Computed values

double perovskite NaMgLaWO6 (C2/m), Rb_Na center, 1/4 substitution by HSE06 => computed widest DOS gap near the Fermi level E_F 4.579 eV, computed energy separation between the highest filled and lowest empty states 4.579 eV
Cd4Zn4S7Se (P3m1), In substituting for Zn (site 3 of 4), 1 in 12 by WC (remark: doubtful: the moment doesn't fit the electron count, so bands are partly filled on this k-mesh) => net spin magnetisation per cell 0.875 μB, maximum atom-resolved spin moment 0.279 μB
In4Al4PAs7 (R3m), neutral Al vacancy (site 3 of 4), 48-atom cell by HSE06 (remark: doubtful) => net spin magnetisation per cell 1 μB
V7W6(10-11) surface (R-3m), 8.4 Å thick layer by r2SCAN => vacuum work function 4.30 eV
YNi4ZnSn2(11-20) surface (R-3m), 6.3 Å thick layer by LDA => vacuum work function 4.34 eV
InAu2Bi (Pmmn), Cd_In center, 1/8 substitution by r2SCAN => energy of substitution 0.24 eV
Li2SrAsH(100) surface (Cmcm), 4.2 Å thick layer by r²SCAN+SOC (remark: doubtful: it includes the strain energy of another functional's geometry) => specific surface energy 0.70 J m⁻²
NaBeP (P4/nmm), (101) surface, 13.0 Å film by PBEsol+D3(BJ) => VBM depth below vacuum 4.46 eV
IrCoGe4(101) surface (P4/mmm), 13.3 Å thick layer by PBEsol => vacuum work function 4.70 eV
Ru2CuAl3 (P4/nmm), (100) surface, 4.2 Å film by r2SCAN => vacuum work function 4.55 eV
YMn4Al8 (I4/mmm), neutral Mn vacancy, 26-atom cell, from the pure elements by PET-OMat-S (machine-learned potential) => formation enthalpy 1.68 eV
HfTa2Nb5N8 (P1), v_N^0 center (site 1 of 8), cell size N_atoms = 32 by HSEsol => density of states N(E) averaged over approximately E_F ± 0.4 eV 0.196 states/eV per atom
BeTlBr3 (C2/m), (001) surface, 5.4 Å film by GAM => EA 2.73 eV
MgTaIrZn (F-43m), Ru_Ir center, 1/8 substitution by vdW-DF2 (remark: doubtful: it includes the strain energy of another functional's geometry) => energy of substitution 0.79 eV
Ba3NiO4 (R-3c), B_Ni center, 1/4 substitution by r2SCAN => net spin magnetisation per cell 5 μB, maximum atom-resolved spin moment 1.284 μB
K2MoOF5 (I4mm) by r2SCAN => ΔE_f -2.88 eV atom⁻¹
YCuSi(11-20) surface (P-6m2), 8.1 Å thick layer by TM => vacuum work function 3.85 eV
VRuIrGa(110) surface (F-43m), 6.4 Å thick layer by BEEF-vdW => total magnetic moment per atom 0.00 Bohr magnetons per atom
RbGaPH(11-20) surface (P3m1), 5.9 Å thick layer by r2SCAN => EA 2.11 eV
KCdSbCl6(11-20) surface (P312), 13.7 Å thick layer by MACE-MPA-0 (machine-learned potential) => specific surface energy 0.10 J m⁻²
Li3Lu3SeS5 (Cm) by r2SCAN => computed energy gap 2.32 eV
SrYCuS3 (P2_1/m) by r2SCAN => computed energy gap 0.97 eV
NaAgF2 (P6_3/mmc), v_Ag^0 center, cell size N_atoms = 32 by DD-r²SCANH (remark: doubtful) => computed widest DOS gap near the Fermi level E_F 3.197 eV
Nb2Mn3Si (P6_3/mmc) by HSE06 (remark: doubtful) => ΔE_f -0.01 eV atom⁻¹
YAlCO(11-20) surface (R-3m), 8.6 Å thick layer by HSEsol => EA 2.16 eV
YCu3Al2 (Cmmm), v_Cu^0 center (8-fold site), 36-atom cell, chemical potentials of the pure elements by PBEsol => formation enthalpy 1.54 eV
BaSrTaNbO6 (F-43m) by PBEsol => v_t (polycrystal) 3.575 km s⁻¹, Debye temperature derived from elastic moduli 499.9 K
Mg2Cd2HgSeTe4 (C2) by LDA (remark: doubtful: it includes the strain energy of another functional's geometry) => ΔE_f -0.54 eV atom⁻¹
SnPtS2Se2 (C2) by r2SCAN => ΔE_f -0.19 eV atom⁻¹
Hf2PtNiSi2(11-20) surface (R3m), 6.3 Å thick layer by r2SCAN => specific surface energy 2.33 J m⁻²
FeRhPd(100) surface (P4/nmm), 4.0 Å thick layer by PBEsol => density of states N(E) averaged over approximately E_F ± 0.2 eV 1.352 states/eV per atom, spin polarization P close to the Fermi level -16.86 %, maximum atom-resolved spin moment 3.120 μB
AgGaSe2O8 (C2/m), vanadium at the Se position, 1/8 substitution by r2SCAN => net spin magnetisation per cell 1 μB, maximum atom-resolved spin moment 0.230 μB